DFT results

At the r2SCAN+rVV10//rev-vdW-DF2 level, the reaction TiCl* → Ti* + Cl* on Si-terminated C54-TiSi2(111) precovered with 8.8 Si per nm² (1.36 nm² cell) (remark: this method puts whole depositions too far uphill) shows a reaction energy (each species adsorbed separately) of 0.80 eV.
According to RPBE//r2SCAN+rVV10, the etch step (*N)2SiF2 + HF(g) + MeOH(g) → (*N)SiF3 + *NH + CH3OH(g) (HF breaking the Si-N back bond, with MeOH as the proton's relay; once the site has reacted with 1 HF; the site also has a dative bond to *NH2) on NH2/NH-terminated β-Si3N4(0001) (6.0 NH2/nm², 6.0 NH/nm²) (1.50 nm² cell) (remark: not checked against measurements) has a reaction energy (from the separated reactants to the separated products) of 0.36 eV and a reaction energy (from the separated reactants to the adsorbed products, before desorption) of 0.29 eV.
At the r2SCAN+rVV10//rev-vdW-DF2 level, CH3NCHC(CH2)OH(ads) → CH3NCHC(CH2)O(ads) + H(ads) on Ni-terminated δ-Ni2Si(100) (axes b < a < c) (remark: not checked against measurements) shows a reaction energy (each species adsorbed separately) of -0.39 eV.
According to r2SCAN+rVV10, the reaction RuO4 → RuO3* + O* at a full inhibitor layer of thiophene (bound by thiophene → C4H4S*; 2.5 per nm²) on bare Ru(0001) (1.57 nm² cell) (remark: not checked against measurements; other bonds change too) has a reaction energy (from the separated reactants to the adsorbed products) of -3.52 eV.
At the r2SCAN+rVV10//rev-vdW-DF2 level, CH3CH2CH2* → CH3CHCH2* + H* on Mo(110) (remark: not checked against measurements) shows a reaction energy (each species adsorbed separately) of -0.56 eV.
According to r2SCAN+rVV10//rev-vdW-DF2, the elementary step Al(CH3)2ClI* + * → Al(CH3)2Cl* + I* on θ-CuAl2(001) with Al termination (remark: this method puts whole depositions too far uphill) has a reaction energy (each species adsorbed separately) of -0.29 eV.
According to RPBE//rev-vdW-DF2, the reaction Al(N(CH3)2)2F* → Al(N(CH3)2)F* + N(CH3)2* on Al/Ir-terminated IrAl(110) (remark: this method puts whole depositions too far uphill) has a reaction energy (each species adsorbed separately) of 0.18 eV.
At the r2SCAN+rVV10 level, the reaction Si-H* + Si3H8 → Si-SiH2(SiH3)* + SiH4 on Si(100)-(2×1), with one H on each dimer atom (1.18 nm² cell) (remark: not checked against measurements) shows a reaction energy (from the separated reactants to the adsorbed products) of -0.42 eV, a reaction energy (from the separated reactants to the separated products) of -0.30 eV and a desorption energy of the gaseous product of 0.13 eV.
According to r2SCAN+rVV10//rev-vdW-DF2, the reaction iPr-amd* + CH3CH2OH* → HiPr-amd* + CH3CH2O* on Co(0001) (HiPr-amd: N,N'-diisopropylacetamidine, iPr-amd: N,N'-diisopropylacetamidinate) (remark: not checked against measurements) has a reaction energy (each species adsorbed separately) of -0.43 eV.
According to rev-vdW-DF2//r2SCAN+rVV10, the reaction HfCp(NMe2)3 → C11H22HfN3* + H* (by C-H scission; HfCp(NMe2)3 = (cyclopentadienyl)tris(dimethylamido)hafnium) at a full inhibitor layer of CF3COOH (bound by CF3COOH → C2O2F3* + ½ H2; 6.1 per nm²), less one molecule per cell, on clean Cu(111) (1.48 nm² cell) (remark: not checked against measurements; a product has no bond to the surface, and might desorb; the inhibitors move aside, over an unknown barrier) has a reaction energy (from the separated reactants to the adsorbed products) of -1.36 eV.
At the RPBE//rev-vdW-DF2 level, the adsorbed-state dissociation Al(CH3CH(CH2)CH3)Cl2* → AlCl2* + CH3CH(CH2)CH3* on NiAl(110) terminated by both Al and Ni (remark: this method puts whole depositions too far uphill) shows a reaction energy (each species adsorbed separately) of 0.45 eV.
At the r2SCAN+rVV10//rev-vdW-DF2 level, conversion of the ring species cyclo[CH(O)CHCHCHCHCH]* to cyclo[CCHCH(O)CHCHCH]* with release of H* onto Ir(111) (remark: not checked against measurements) shows a reaction energy (each species adsorbed separately) of 0.50 eV.
At the rev-vdW-DF2 level, *SiH3 → *SiH2 + *H on NbSi2(10-12) (Si-terminated) (remark: not checked against measurements) shows a reaction energy (each species adsorbed separately) of -0.40 eV.
According to optB88-vdW//r2SCAN+rVV10, the reaction HfCp(NMe2)3 → C11H22HfN3* + H* (by C-H scission; HfCp(NMe2)3 = (cyclopentadienyl)tris(dimethylamido)hafnium) at a full inhibitor layer of methanesulfonic acid (bound by MeSO3H → CH3SO3* + ½ H2; 6.1 per nm²), less one molecule per cell, on clean W(110) (1.48 nm² cell) (remark: not checked against measurements; the inhibitors move aside, over an unknown barrier) has a reaction energy (from the separated reactants to the adsorbed products) of 1.25 eV.
At the optB88-vdW//rev-vdW-DF2 level, CH3CH(CH3)OH* → CH3CH(CH2)OH* + H* on Ni(111) (remark: not checked against measurements) shows a reaction energy (each species adsorbed separately) of 0.21 eV.
At the rev-vdW-DF2 level, the reaction HMe-amd* → Me-amd* + H* on Sc/Si-terminated ScSi(010) (axes c < a < b) (HMe-amd: N,N'-dimethylacetamidine, Me-amd: N,N'-dimethylacetamidinate) (remark: not checked against measurements; the program warned about an electronic state) shows a reaction energy (each species adsorbed separately) of -1.26 eV.
According to r2SCAN on r2SCAN+rVV10 geometries, the reaction Si-Si + H2O → Si-OH + H-Si of one molecule with one Si-Si bond in amorphous H12Si108 (a-Si:H, 10 at.% H) (at one 2.45 Å bond picked for a low transition state, with the attacked Si bonded to 1 H and 3 Si, and the leaving Si to 4 Si at angles of 109°, 119° and 122° to the bond) (remark: the same calculation in r2SCAN+rVV10 missed its lab check on reaction energies; a learned potential made the glass; some cells of the glass have a lower form; includes a settling of the glass itself) has a reaction energy (from the free gas and the empty glass, negative if favourable) of -1.84 eV.
According to RPBE//rev-vdW-DF2, TaCl5(ad) + Al(N(CH3)2)3(ad) → TaCl4(ad) + Al(N(CH3)2)3Cl(ad) on Al3Ta(110) (Al-terminated) (remark: this method puts whole depositions too far uphill; the program warned about an electronic state) has a reaction energy (each species adsorbed separately) of -0.43 eV.
According to RPBE//rev-vdW-DF2, the reaction CH2NH* → CH2* + NH* on Si-terminated tetragonal WSi2(112) (remark: not checked against measurements; the surface itself rearranges) has a reaction energy (each species adsorbed separately) of -0.42 eV.
At the rev-vdW-DF2 level, the reaction RhCp(CO)2* → RhCp(CO)* + CO* on Rh(211) (remark: this method puts whole depositions too far uphill; a bond is so stretched that an adsorbate may be little more than its pieces) shows a reaction energy (each species adsorbed separately) of -0.29 eV.
At the rev-vdW-DF2//r2SCAN+rVV10 level, the reaction WF6 → WF5* + F* at a full inhibitor layer of bis(dimethylamino)dimethylsilane (bound by SiMe2(NMe2)2 + H* → SiC4H12N* + C2H7N; 1.8 per nm²) on amorphous Al2O3 with 7.2 OH per nm² (1.11 nm² cell) (remark: not checked against measurements; a product has no bond to the surface, and might desorb; a surface atom is drawn up, over an unknown barrier; one patch of a glass that a learned potential made; other bonds change too; the slab has a lower form) shows a reaction energy (from the separated reactants to the adsorbed products) of -1.97 eV.
According to RPBE//rev-vdW-DF2, SiHCl(a) → SiH(a) + Cl(a) on the (110) face of CsCl-prototype RuSi terminated by both Ru and Si (remark: not checked against measurements) has a reaction energy (each species adsorbed separately) of 0.76 eV.
At the r2SCAN+rVV10//rev-vdW-DF2 level, loss of a C atom from CNH* to the Hf/N-terminated HfN(100) surface, leaving NH* + C* (remark: not checked against measurements; the program warned about an electronic state) shows a reaction energy (each species adsorbed separately) of 0.41 eV.
According to PBE0-D3(BJ) on r2SCAN+rVV10 geometries, the reaction Ta-N + H2O → Ta-OH + H-N of one molecule with one Ta-N bond in a-Ta3N5 (at one 1.91 Å bond picked as typical, with the attacked Ta bonded to 4 N, and the leaving N to 3 Ta at angles of 109° and 133° to the bond) (remark: the same calculation in r2SCAN+rVV10 missed its lab check on reaction energies; a learned potential made the glass; other bonds change too; the search is unsure in glasses with a metal; the molecule splits at another bond first; the attacked bond doesn't fully break) has a reaction energy (from the free gas and the empty glass, negative if favourable) of -1.29 eV.
According to optB88-vdW//r2SCAN+rVV10, the reaction N-H* + MoO2Br2 → N-MoOBr2(OH)* on AlN(0001) with 75% of the surface Al atoms bearing NH2 and 25% bearing NH3 (1.00 nm² cell) (remark: not checked against measurements; other bonds change too; the polar slab has an unscreened field) has a reaction energy (from the separated reactants to the adsorbed products, with the surface annealed) of -0.91 eV.
At the PBE0-D3(BJ) on r2SCAN+rVV10 geometries level, the reaction Si-O + HCl → Si-Cl + H-O of one molecule with one Si-O bond in H-free amorphous silicon oxycarbide with 9 at.% C (Si42C10O64 model) (at one 1.68 Å bond picked for a low product, with the attacked Si bonded to 3 O and 1 C, and the leaving O to 2 Si at an angle of 125° to the bond) (remark: the same calculation in r2SCAN+rVV10 missed its lab check on reaction energies; the glass is a bond-switching model) shows a reaction energy (from the free gas and the empty glass, negative if favourable) of -1.18 eV.
According to RPBE//rev-vdW-DF2, the splitting of surface-bound MoOBr4 into surface-bound MoBr4 and one oxygen adatom on the (001) face of beta-Mo2N terminated by molybdenum and nitrogen (remark: this method puts whole depositions too far uphill) has a reaction energy (each species adsorbed separately) of -0.12 eV.
At the optB88-vdW//r2SCAN+rVV10 level, the reaction SnCl4 → SnCl3* + Cl* on Ge(100)-p(2×2) (bare surface, buckled dimers) (1.28 nm² cell) (remark: not checked against measurements) shows a reaction energy (from the separated reactants to the adsorbed products) of -2.60 eV.
According to r2SCAN+rVV10//rev-vdW-DF2, the reaction Ti(CH3CH(CH2)CH3)(CH3)Cl2* + H* → Ti(CH3)Cl2* + CH3CH(CH3)CH3* on Al-terminated γ-TiAl(110) (remark: this method puts whole depositions too far uphill; the energy of spin polarization is rev-vdW-DF2's; the slab's lower magnetic state isn't used) has a reaction energy (each species adsorbed separately) of 0.17 eV.
According to rev-vdW-DF2, the reaction Sc(C2H5)Cp2* → ScCp2* + C2H5* on Al/Sc-terminated Al3Sc(111) (remark: this method puts whole depositions too far uphill) has a reaction energy (each species adsorbed separately) of -0.49 eV.
According to RPBE//rev-vdW-DF2, the reaction CH2NH* → CH2N* + H* on Ni/Si-terminated NiSi(010) (axes b < a < c) (remark: not checked against measurements) has a reaction energy (each species adsorbed separately) of 0.57 eV.
At the rev-vdW-DF2 level, the HCN* → CN* + H* step on the Si-terminated IrSi(011) slab (axes b < a < c) (remark: not checked against measurements) shows a reaction energy (each species adsorbed separately) of 0.09 eV.